Calculated properties

Compound & System & Method & Remark & Harmonic wavenumber [cm-1] \\
\hline
SiO$_{2}$(101) (α-cristobalite, 4.9 single silanols/nm²) & band of the O-H stretch of weakly hydrogen-bonded OH bonded to Si (the highest in wavenumber of 3 such; one mode per cell) at the reacting site after the step Hf-O-H* + TiCl4 → Hf-O-TiCl3* + HCl (earlier: HfCl4 binds at O-H and loses Cl as HCl, then H2O replaces the grafted group's Cl with OH, releasing HCl (three times)), computational cell 1.6 nm² in area & DFT-PBEsol & such values missed their lab check in r2SCAN+rVV10; the product may have lower forms & 3626 \\